{"compound": "monoclinic ferric niobate(010) slab", "space_group": "#13", "system": "outermost layer 2 O, subsurface Fe", "method": "r²SCAN+U", "calculated gap at face [eV]": 2.59}
{"compound": "AgCu2PSe4", "space_group": "I-42m", "system": "(101) surface, ending in half a plane of Ag over Se", "method": "r2SCAN", "calculated gap at face [eV]": 0.53}
{"compound": "SrBiO2Br", "space_group": "Cmcm", "system": "(010) surface, ending in Br over Sr", "method": "r2SCAN", "calculated gap at face [eV]": 3.67}
{"compound": "CoMoF6(01-12) slab", "space_group": "#148", "system": "outermost layer half a layer of F, subsurface 2 F and CoMo", "method": "r²SCAN+U", "calculated gap at face [eV]": 1.55}
{"compound": "SrBi2O4", "space_group": "R-3m", "system": "(0001) surface, ending in BiO over O", "method": "r²SCAN+rVV10", "calculated gap at face [eV]": 2.57}
{"compound": "Ga2Si2O7(001) slab", "space_group": "#14", "system": "outermost layer half a layer of O, subsurface GaO", "method": "r2SCAN", "calculated gap at face [eV]": 3.30}
{"compound": "vanadium(IV) oxide(110) slab", "space_group": "#87", "system": "outermost layer O, subsurface V", "method": "r²SCAN+U", "calculated gap at face [eV]": 0.80}
{"compound": "ScCrO3", "space_group": "Pnma", "system": "(121) surface, ending in O over 2 O, O, O, Sc and Sc", "method": "r²SCAN+U", "calculated gap at face [eV]": 1.96}
{"compound": "ZnIn2SnAs4(101) slab", "space_group": "#121", "system": "outermost layer half a layer of Zn, subsurface As", "method": "r²SCAN+rVV10", "calculated gap at face [eV]": 0.04}
{"compound": "Sr3AlSb3", "space_group": "Cmce", "system": "(100) surface, ending in 2 Sr over 2 Sb", "method": "r²SCAN+rVV10", "calculated gap at face [eV]": 0.80}
{"compound": "IrF4", "space_group": "Fdd2", "system": "(010) surface, ending in half a plane of F over half a plane of F and Ir", "method": "r2SCAN", "calculated gap at face [eV]": 0.15}
{"compound": "TiSnO3(111) slab", "space_group": "#11", "system": "outermost layer Sn (out of SnO), subsurface O, O, O (out of SnO) and Ti", "method": "r²SCAN+rVV10", "calculated gap at face [eV]": 2.12}
{"compound": "ordered Hg0.5Cd0.5Te(010) slab", "space_group": "#8", "system": "outermost layer HgCdTe2, subsurface HgCdTe2", "method": "r²SCAN+rVV10", "calculated gap at face [eV]": 0.32}
{"compound": "mercury difluoride(110) slab", "space_group": "#225", "system": "outermost layer half a layer of HgF2, subsurface HgF2", "method": "r2SCAN", "calculated gap at face [eV]": 1.50}
{"compound": "Sr7GeN6(112) slab", "space_group": "#60", "system": "outermost layer 2 Sr (out of Sr3N), subsurface SrN (out of Sr3N) and Sr", "method": "r2SCAN", "calculated gap at face [eV]": 0.28}
{"compound": "Mn2TiS6(0001) slab", "space_group": "#164", "system": "outermost layer S, subsurface Mn, S and S", "method": "r²SCAN+rVV10", "calculated gap at face [eV]": 0.15}